First-principles data

zirconium(III) nitride (#225), Ir(i) migration
functional: PBEsol on r2SCAN geometries
remark: not checked against measurements
migration energy for three-dimensional diffusion: 0.88 eV
formation energy of the highest transition state for Ir migration, referenced to bulk Ir: 9.83 eV
ΔE (true interstitial − most stable form, on a host atom's site): 0.69 eV
Em for the direct interstitial mechanism, solute never residing on a host site: 0.19 eV

diamond cubic elemental silicon (#227), S(Si)–O(i) complex, total magnetic moment 1 μB for q = +1 and 0 μB for q = 0, metastable configuration at q = 0
functional: DFT-HSE06
remark: such barriers missed their lab check, and real ones can be far lower
Eb,n (classical, CC diagram, q = +1 before capture): 0.18 eV
activation barrier for capture of an electron at charge +1, Marcus model: 0.06 eV

α-cristobalite SiO2(101) surface with 4.9 NH2 groups per nm², etch step (*O)3Si(OH) + H2O(g) + H2O(g) → (*O)2Si(OH)2 + *OH + H2O(g) (H2O breaking the Si-O back bond, with a second H2O as the proton's relay), lateral cell size: 1.63 nm²
functional: r2SCAN+rVV10
remark: the surface is metastable, as it has a lower form
newly formed Si–O bond distance in the product state: 1.65 Å
newly formed O–H bond distance in the product state: 0.98 Å

bare NiSi(010), in the setting Pnma, whose b is the shortest axis, C atom (bonded to 2 H and 2 C) of intact adsorbed CpH, coverage 0.89 per nm²
functional: RPBE ΔSCF on r2SCAN+rVV10 geometries
remark: its lab check passed, but had no case like this; the thin slab distorts; the surface is metastable, as it has a lower form
C 1s binding energy (referenced to the Fermi level, calibrated to one measured line): 284.49 eV

non-crystalline Ga-Zn oxide of metal composition Ga:Zn = 1:1, Zn atom (bonded to 4 O; 2.52 Å from the defect) at interstitial H (charge -1; as a hydroxyl; nearest metals Zn at 2.5 Å, Ga at 2.6 Å, Ga at 2.6 Å, Zn at 2.7 Å and Zn at 2.9 Å)
functional: HSE06 on r2SCAN geometries
remark: such values missed their lab check; a learned potential made the glass; metals trap two of the electrons
nuclear quadrupole coupling constant C_Q of ⁶⁷Zn: 18.6 MHz

amorphous In-Ga-Zn oxide (In:Ga:Zn = 3:1:2), O atom (neighbours Ga at 2.00 Å (which has 4 O), Ga at 2.07 Å (5 O), Zn at 2.14 Å (4 O), In at 2.16 Å (5 O); 2.42 Å from the defect) at an O vacancy holding one H (charge +1; as H on metal; the missing O was bonded to 3 In and 1 Ga; nearest metals Ga at 1.9 Å, In at 2.2 Å, In at 2.3 Å, In at 2.7 Å and Zn at 3.0 Å)
functional: DFT-r2SCAN
remark: not checked against measurements; a learned potential made the glass; without the cell's charged background, about 0.2 eV higher per unit of positive charge; with the core hole its sign may differ
initial-state O 1s core-level binding energy shift relative to the O average in the defect-free film: 0.24 eV
O 1s binding energy shift in the initial-state approximation, relative to the same atom without the defect: 0.36 eV

wurtzite aluminium nitride, Ni(i), defect charge +1, spin moment 1 μB, n_def = 1×10²⁰ cm⁻³, scattering by free carriers excluded, direction-averaged
functional: HSE06 (partly with r2SCAN force constants) + T-matrix and Boltzmann transport
remark: the same calculation in r2SCAN missed its lab check on dopants that give free carriers; the defect's scattering is probably a little low; leaves out scattering by the defect's spin or reorientation
κ_lat at 300 K with defect-induced IFC changes alone (defect mass set to zero): 123 W/mK

bare Ru(0001), band of the rock of CH3 bonded to Si (mixed with the rock of CH3 bonded to Ru and Si; the lower in wavenumber of 2 such; one mode per cell) at the reacting site before the step SiMe3* → SiMe2* + Me* (earlier: SiMe3(NMe2) dissociates at its bond to NMe2), 1.0 nm² cell
functional: rev-vdW-DF2
remark: not checked against measurements
infrared band strength per cell for out-of-plane polarisation: 1.3 km/mol